HSE run on Ti2TaO6 (P42nm) finished: calculated least direct gap = 1.54 eV, calculated band gap with spin-orbit coupling = 1.50 eV
r²SCAN run on γ-Ge3N4 (Fd-3m) finished: mean Bader charge (Ge) = 2.17 e, mean Bader charge (N) = -1.63 e
r²SCAN run on Lu2RuRh (Fm-3m) finished: electrons per atom (filled shells, Lu 5d) = 2.1, band centre from the Fermi level (filled shells, Lu 5d) = -2.22 eV, electrons per atom (filled shells, Lu 4f) = 14, band centre from the Fermi level (filled shells, Lu 4f) = -3.90 eV, electrons per atom (filled shells, Ru 4d) = 7.5, band centre from the Fermi level (filled shells, Ru 4d) = -1.56 eV
r²SCAN run on La3Co4Zn2 (C2/m) finished: largest spin moment within a sphere = 1.59 μB
r²SCAN+rVV10 run on C12H16N2O4S2 (P21) finished: mean electron mass = 20.00 electron masses
r²SCAN+rVV10 run on CH5FO4PSc (P212121) finished: bulk over shear modulus = 0.86, longitudinal sound speed = 5.15 km/s, transverse sound speed = 3.48 km/s, mean sound speed = 3.79 km/s, Debye temperature = 527 K, minimum lattice thermal conductivity = 1.5 W/(m K)
r²SCAN+rVV10 shifted to the HSE06 gap run on Cs4Fe2S5 (P-1) finished: refractive index at 589 nm (at 39° from b) = 2.12, refractive index at 589 nm (at 33° from a) = 2.17, refractive index at 589 nm (at 40° from c) = 2.38
r²SCAN run on V5GaAl2 (I4/mmm) (remark: With all its spins parallel, the crystal lies 9.9 meV per spin above this order in r2SCAN, which is far less than in the model. So its spins don't follow the model, and none of these values can be relied on) finished: Curie Weiss temperature = -335 K
r²SCAN+rVV10 run on SrPdBi (P-6m2) finished: states at the Fermi level = 0.45 per eV per atom
r²SCAN+rVV10 run on Mg2Al2S5 (P-3m1) finished: mean Bader basin volume (Mg) = 5.5 Å³, mean Bader basin volume (Al) = 5.4 Å³, mean Bader basin volume (S) = 31.4 Å³
r²SCAN run on Y3Ir2Si4 (C2/m) finished: states at Fermi level with spin-orbit coupling = 0.40 per eV per atom, cohesive energy with spin-orbit coupling = 5.85 eV/atom
r²SCAN+rVV10 shifted to the HSE06 gap run on SrLa2Te4 (I-42d) finished: refractive index at long wavelengths = 3.01, electronic permittivity = 9.06, refractive index at 589 nm = 3.66, birefringence at long wavelengths = 0.002, birefringence at 589 nm = 0.010, onset of direct absorption at 1 per μm = 2.13 eV
r²SCAN run on Pr2W2O9 (P21/c) finished: mean Bader basin volume (Pr) = 16.6 Å³, mean Bader basin volume (W) = 8.9 Å³, mean Bader basin volume (O) = 13.2 Å³
r²SCAN+rVV10 run on CsAg3ZrSe4 (P-43m) finished: field gradient Vzz (Cs) = 0.00 ×10²¹ V/m², field gradient Vzz (Ag) = -3.89 ×10²¹ V/m², field gradient's asymmetry (Ag) = 0.00, field gradient Vzz (Zr) = 0.00 ×10²¹ V/m², field gradient Vzz (Se) = -14.0 ×10²¹ V/m², field gradient's asymmetry (Se) = 0.00
r²SCAN+rVV10 run on C7H9N3O4 (P-1) finished: energy above hull = 275 meV/atom, cohesive energy = 4.73 eV/atom, density = 1.64 g/cm³
r²SCAN run on Ba2Sr5Zn (Pbam) finished: states at the Fermi level per eV per atom of its element (Ba 5d) = 0.86, states at the Fermi level per eV per atom of its element (Sr 4d) = 0.62, states at the Fermi level per eV per atom of its element (Zn 3d) = 0.006
r²SCAN run on BaRu4Si4 (P42/n) finished: absorption of a small sphere in water (400 to 700 nm) = 13 μm²/μm³, absorption of a small sphere in water (700 to 1350 nm) = 5.7 μm²/μm³
r²SCAN run on NaEuPO4 (Cmcm) finished: electron mass (along c) = 0.46 m_e, electron mass (along a) = 0.47 m_e, electron mass (along b) = 0.48 m_e
r²SCAN run on Pd3ZnAl2 (P4/mmm) finished: volume = 14.1 Å³ per atom
r²SCAN run on Cu3(AsO4)2 (P-1) finished: elastic constant (C11) = 159 GPa, elastic constant (C12) = 54.6 GPa, elastic constant (C13) = 70.3 GPa, elastic constant (C22) = 106 GPa, elastic constant (C23) = 49.9 GPa, elastic constant (C33) = 162 GPa
r²SCAN+rVV10 run on BiCu2Te2 (P63/mmc) finished: interband ε2 (0.5 eV) = 10, interband ε2 (0.75 eV) = 11, interband ε2 (1 eV) = 22, interband ε2 (1.25 eV) = 35, interband ε2 (1.5 eV) = 38, interband ε2 (2 eV) = 29
r²SCAN+rVV10 shifted to the HSE06 gap run on Cs3PmAc2Te6 (C2/m) finished: refractive index at long wavelengths = 2.36, electronic permittivity = 5.57, refractive index at 589 nm = 2.59, birefringence at long wavelengths = 0.097, birefringence at 589 nm = 0.167, onset of direct absorption at 1 per μm = 2.76 eV
r²SCAN+U run on Co(BF4)F (C2/c) finished: distance to the next valence band of its spin = 0.00 eV
r²SCAN run on Ti3Sb (I4/mcm) finished: mean Bader basin volume (Ti) = 14.6 Å³, mean Bader basin volume (Sb) = 29.0 Å³